compound	space group	case	method	remark	result
Cu5Ag2	R-3m, rhombohedral	(0001) slab, 14.8 Å thick film	DFT-r2SCAN	-	calculated band gap 0.00 eV
B5N2PAs2	Cm, monoclinic	neutral N vacancy (site 1 of 2), 30-atom supercell, referenced to the pure elements	DFT (LDA)	doubtful: it includes the strain energy of another functional's geometry	defect formation energy 4.66 eV
Cu5Pd4	I4/mmm, tetragonal	(110) slab, 11.3 Å thick film	DFT (LDA)	doubtful: it includes the strain energy of another functional's geometry	surface energy 1.99 J/m2
CaRuO3	P6322	-	HSEsol	-	density of states within about 0.4 eV of the Fermi level 0.406 states/eV per atom; shear modulus (Hill average) 59.37 GPa; Young's modulus (Hill average) 154.1 GPa; elastic constant C11 164.1 GPa; elastic constant C12 91.58 GPa; elastic constant C13 67.48 GPa
ZrHf3S6Se2	Pm, monoclinic	-	HSE06+D3(BJ)	-	calculated widest gap near the Fermi level 1.487 eV; calculated gap between filled and empty levels 1.487 eV
CaGeSeO6	P312, trigonal	(11-20) slab, 7.3 Å thick film	MACE-MPA-0 (machine-learned potential)	-	surface energy 0.92 J/m2
Cs2SiF2Br2Cl2	Fmmm, orthorhombic	-	DFT-r2SCAN	-	energy of formation -2.22 eV/atom
GaIn2S4	P2_1/m, monoclinic	-	rev-vdW-DF2	-	calculated band gap 0.00 eV